DFT results

[hybrid DFT (HSE06)] S2 Se1 Zn3 [P6_3mc], Vac_Se⁰ center, supercell of 48 atoms: computed widest gap near the Fermi level = 1.998 eV, computed gap between filled and empty levels = 1.998 eV
[DFT-PBEsol] Br5 Cs3 Li2 [Imm2], Vac_Li⁰ center, supercell of 30 atoms: computed widest gap near the Fermi level = 4.288 eV, computed gap between filled and empty levels = 0.000 eV